First-principles data

* PtSbTe (space group P213), Sn substituting for Pt, 1 in 8: SevenNet-0 (machine-learned potential) substitution energy E_sub 1.27 eV
* SrRuSi3 (space group I4mm), Al atom occupying a Si lattice site (Al_Si) (4-fold site), 1 out of 27: DFT-PBEsol substitution energy E_sub 0.33 eV
* mullite-type Bi2Al4O9, Zn atom occupying a Bi lattice site (Zn_Bi), 1 out of 4: DFT-HSE06 (remark: doubtful: it includes the strain energy of another functional's geometry) substitution energy E_sub 2.33 eV
* rhombohedral BaBiO3, Co atom occupying a Bi lattice site (Co_Bi) (site 2 of 2), 1 out of 6: r2SCAN+rVV10 substitution energy E_sub 0.73 eV
* Chevrel-phase Mo3Se4, Cd atom occupying a Mo lattice site (Cd_Mo), 1 out of 12: PET-OMat-S (machine-learned potential) substitution energy E_sub 1.83 eV
* RuAsSe (space group P2_1), Ge atom occupying an As lattice site (Ge_As) (site 1 of 2), 1 out of 12: SevenNet-0+D3(BJ) (machine-learned potential) substitution energy E_sub 0.29 eV
* TiCoNiZn (space group F-43m), Ir atom occupying a Co lattice site (Ir_Co), 1 out of 8: PET-OMat-S (machine-learned potential) substitution energy E_sub -0.70 eV
* delafossite CuAlO2 (space group R-3m), Ag substituting for Al, 1 in 16: BEEF-vdW (remark: doubtful: it includes the strain energy of another functional's geometry) substitution energy E_sub 8.70 eV